InGaZnO4 (amorphous, quench rate = 3 K/ps), O atom (bonded to 2 Ga and 1 Zn; to 1 In, 2 Ga and 1 Zn without the defect; 3.90 Å from the defect) at interstitial H (charge -1; as a hydroxyl; nearest metals Zn at 2.3 Å, Zn at 2.6 Å, Zn at 2.6 Å, In at 2.7 Å and Zn at 2.9 Å) by HSE06 on r²SCAN geometries (remark: such values missed their lab check; a learned potential made the glass; metals trap two of the electrons, and in HSE06 such forms are almost never as stable as charge +1; includes a lasting rearrangement of the glass) => ¹⁷O quadrupolar coupling constant C_Q 5.40 MHz